First-principles data

We ran HSE06+D3(BJ) on AsTe2 (C2/m) (remark: doubtful: the k-points may have missed a band edge, or a crossing of bands) and found that its computed minimum direct band gap is 0.679 eV. When Au12Sn3Sb (#42) is calculated with PBEsol, the volumetric mass density is 15.91 g cm⁻³, the average distance from each atom to its closest neighbor is 2.915 Å, the unit-cell parameter a is 9.837 Å, the b is 11.78 Å, the unit-cell edge length c is 10.23 Å and the average of the 12 shortest interatomic distances from the Au site is 2.969 Å. When FeCo3Ni3 (#176) (-1.2% biaxial strain parallel to (0001)) is calculated with PBEsol, the net magnetization is 1.32 μ_B/atom. We ran HSE06 on tetragonal MoB (P = 6 GPa) and found that its computed band gap is 0.00 eV. In experiments on MoB (α, I41/amd) at ambient pressure, the band gap is 0 eV (metallic, no gap). When Zn6Te5Se (#12) is calculated with r2SCAN, the computed band gap is 0.00 eV. We ran PET-OMat-S (machine-learned potential) on ordered GaP0.5As0.5 (#8) and found that its V/N is 22.3 Å³ per atom. We ran PBEsol on CaAgSb (#187) and found that its min. optical phonon freq. at Γ (imag. as negative) is -46.77 cm-1. When Au2InSn (P4/mmm) is calculated with HSE06, the formation enthalpy is -0.03 eV per atom. When ordered W0.25Mo0.75N (#12) (+2% [001] uniaxial strain) is calculated with SevenNet-0 (machine-learned potential), the E_strain is 3.583 meV/atom and the uniaxial stress (tension positive) is 5.843 GPa. We ran optB88-vdW on IrRh2Pt12 (#87) (P = 20 GPa) and found that its average DOS within approximately ±0.4 eV of the Fermi level is 1.442 states/eV per atom. When MgTi2O4 spinel (#227) (+1.2% [111] uniaxial strain) is calculated with PBEsol, the average DOS within approximately ±0.4 eV of the Fermi level is 0.581 states/eV per atom, the E_strain is 0.824 meV/atom and the uniaxial stress (tension positive) is 2.222 GPa. We ran PBEsol on IrAu7 (#225) and found that its average DOS within approximately ±0.2 eV of the Fermi level is 0.568 states/eV per atom. We ran rVV10 on C18H10Cl2N2 (#14) and found that its computed minimum direct band gap is 2.100 eV. When Ir4HgAl3 (#123) (in the Ir4HgGa3 lattice) is calculated with r2SCAN, the average DOS within approximately ±0.2 eV of the Fermi level is 0.354 states/eV per atom. We ran r2SCAN on InAl4As4Sb (R3m) (+0.5% biaxial strain in the (0001) plane) and found that its V/N is 25.4 Å³ per atom. When PbH3BCl5NSi (#11) is calculated with B3LYP, the computed minimum direct band gap is 6.275 eV.